| crystal | system | functional | remark | Δμz of the cell on adsorption, with z along the outward normal and positive meaning positive end outward [e Å] | zero-point energy (ZPE) contribution to the adsorption energy [eV] | adsorption entropy ΔS_ads at 250 °C and 1 bar, harmonic approximation [J/(mol K)] |
|---|---|---|---|---|---|---|
| amorphous SiO2 after drying, with exposed, strained Si and a free OH coverage of 1.4 per nm² | SiH3Cl adsorbed, cell footprint 1.45 nm² | r²SCAN+rVV10 | one patch of a glass that a learned potential made; the slab has a lower form | 0.01 | 0.04 | -143 |
| Si(100)-(2×1), with one Cl on each dimer atom | GeH4 adsorbed, 1.18 nm² cell | r²SCAN+rVV10 | - | 0.00 | 0.02 | -96 |